Computed values

[DFT-PBEsol] orthorhombic MgPbS3Sn in Imm2, #44 (remark: without LO-TO splitting): ω_max(Γ) = 248 cm-1
[MACE-MPA-0 (machine-learned potential)] rhombohedral AuCTi2 in R-3m, #166 (remark: without LO-TO splitting): ω_max(Γ) = 467 cm-1
[EAM (force field)] tetragonal Au3MgTi2 in P4/mmm, #123 (remark: doubtful: it relaxed to a cell whose proportions differ from the given one's by over 8%; without LO-TO splitting): ω_max(Γ) = 222 cm-1
[DFT-HSE06] FeB-type SiTi in Pnma, #62, under biaxial strain of +1% in the (001) plane (remark: without LO-TO splitting): ω_max(Γ) = 458 cm-1